Computed values

| Compound | System | Method | Remark | Stable charge state for EF from EV to EC in In₀.₅Ga₀.₅As [e] |
|---|---|---|---|---|
| V_As + N near the Al₂O₃/In₀.₅Ga₀.₅As(001) interface with cation termination | 2.0 Å into the In0.5Ga0.5As from interface 1, the upper cation-terminated (001) face of In0.5Ga0.5As against Al2O3 | r2SCAN | one site in one model; shallow levels aren't counted | 0.00 |